Simulation summary

HSE06 on r2SCAN geometries predicts that an O atom (neighbours Zn at 1.89 Å (which has 4 O), Ga at 1.97 Å (4 O), In at 2.37 Å (6 O), In at 2.37 Å (6 O); 1.89 Å from the defect) at an O vacancy (charge 0; the missing O was bonded to 1 In and 2 Ga; nearest metals Ga at 1.6 Å, Ga at 1.8 Å, In at 2.3 Å, Zn at 2.9 Å and Zn at 3.0 Å) in amorphous InGaZnO4 (remark: such values missed their lab check; a learned potential made the glass) has a ¹⁷O quadrupolar coupling constant C_Q of -2.35 MHz and a quadrupole asymmetry parameter η of 0.70.